{"compound": "initially bare GaAs(110), after adsorbing 0.7 HBr per nm²", "system": "reaction HBr(g) → HBr(surface, split or whole), 1.35 nm² cell", "method": "RPBE//r2SCAN+rVV10", "remark": "r2SCAN+rVV10 missed its lab check on metals", "average reaction energy from zero to this coverage [eV]": -0.82}
{"compound": "initially bare ZrN(100), after replacing 2.4 N per nm² by O", "system": "reaction N(surface) + 1/2 O2(g) → O(surface) + 1/2 N2(g), 0.84 nm² cell", "method": "rev-vdW-DF2//r2SCAN+rVV10", "remark": "not checked against measurements", "average reaction energy from zero to this coverage [eV]": -1.91}